Within DFT-PBE, the (10-10) face of NaNbS2 (P63/mmc) (8.9 Å thick) is found to have a surface energy σ of 1.17 J/m².
Within PBE+rVV10L, Nb2SnWS4Se4 (Pmm2) is found to have an electronic density of states near the Fermi level (within about 0.4 eV) of 0.454 states/eV per atom.
Within DFT-PBEsol, a silicon-for-aluminum substitution (SiAl) (site 2 of 5) in WMoAl10 (P312) (substitution level 1/30) is found to have an electronic density of states near the Fermi level (within about 0.4 eV) of 0.203 states/eV per atom.
Neutral antisite tellurium on the iridium sublattice (TeIr) in iridium ditelluride (Pa-3) (24-atom simulation cell, Te-rich chemical potentials) was studied in DFT-PBE, where its formation energy equals 2.27 eV.